V_Cs[0] in Cs₂SeF₂Cl₄ (#139) (36-atom cell, from the pure elements) was studied in LDA (remark: doubtful: it includes the strain energy of another functional's geometry), where its ΔE_f equals 6.1 eV.
Within PET-OMAD-S (machine-learned potential), V_Sn[0] (site 1 of 3) in Sn₅TeSe₅ (#2) (33-atom cell, from the pure elements) is found to have a ΔE_f of 0.7 eV.
V_Pt[0] in InPt₄P (#123) (24-atom cell, from the pure elements) was studied in r²SCAN, where its ΔE_f equals 1.1 eV.
Within r²SCAN, V_Ni[0] in NiCo₂TiSi₂ (#11) (24-atom cell, from the pure elements) is found to have a ΔE_f of 1.6 eV.
Within HSE, Vac_V[0] (site 2 of 3) in MoWV₆ (#123) (32-atom cell, from the pure elements) (remark: doubtful: it includes the strain energy of another functional's geometry) is found to have a ΔE_f of 3.0 eV.
V_As[0] in Ga₃AsSb₂ (#25) (24-atom cell, from the pure elements) was studied in r²SCAN (remark: doubtful: a label or description may not fit the structure that was computed), where its ΔE_f equals 3.2 eV.
Alᵢ[0] in AlAuLu (#157) (27-atom cell, from the pure elements) was studied in HSE (remark: doubtful: it includes the strain energy of another functional's geometry), where its ΔE_f equals 2.8 eV.
V_Au[0] (next to 6 Au, 4 Ni and 4 Zn) in Zn₃Au₄Ni (#123) (32-atom cell, from the pure elements) was studied in r²SCAN+SOC, where its ΔE_f equals 1.0 eV.
Within GGA-PBEsol, V_N[0] (5-fold site) in Hf₆ScN₈ (#225) (60-atom cell, from the pure elements) (remark: doubtful) is found to have a ΔE_f of 3.4 eV.
Within SevenNet-0 (machine-learned potential), a neutral As vacancy (site 1 of 3) in In4AlN2As3 (P1) (30-atom cell, from the pure elements) is found to have a ΔE_f of 0.2 eV.
V_Zn[0] (site 1 of 2) in Zn₂Hg₃CdTe₆ (#6) (24-atom cell, from the pure elements) was studied in HSE (remark: doubtful: it includes the strain energy of another functional's geometry), where its ΔE_f equals 3.0 eV.
V_U[0] in USbTe (#129) (24-atom cell, from the pure elements) was studied in PET-OMat-S (machine-learned potential), where its ΔE_f equals 1.3 eV.
V_N[0] (site 3 of 3) in PbN₃Cl (#11) (40-atom cell, from the pure elements) was studied in PET-OMat-S (machine-learned potential), where its ΔE_f equals -0.7 eV.
A neutral He interstitial in Sr2AuAg3Al4 (P-4m2) (30-atom cell, from the pure elements) was studied in PET-MAD-S 1.6 (machine-learned potential), where its ΔE_f equals 1.5 eV.
Within BEEF-vdW, a neutral Bi interstitial in Bi5S8 (F-43m) (26-atom cell, Bi-rich) (remark: doubtful: it includes the strain energy of another functional's geometry) is found to have a ΔE_f of -1.6 eV.
Within PET-OMAD-S (machine-learned potential), V_Se[0] (site 2 of 2) in Sn₄S₃Se₂Te₃ (#156) (36-atom cell, from the pure elements) (remark: doubtful: it includes the strain energy of another functional's geometry) is found to have a ΔE_f of 0.4 eV.